Simulation summary

Task: estimate the DFT-PBEsol result for monoclinic AgPd₈Fe₂ [C2/m].
Answer: longitudinal sound velocity vl (polycrystalline) 4.924 km s⁻¹, shear sound speed (polycrystalline) 2.409 km s⁻¹ and θD from elastic constants 331.5 K

Q: What does DFT-PBEsol give for Lu2Sc4Al2N [I4/mmm]?
A: The longitudinal sound velocity vl (polycrystalline) is 5.251 km s⁻¹, the shear sound speed (polycrystalline) is 3.156 km s⁻¹ and the θD from elastic constants is 384.7 K.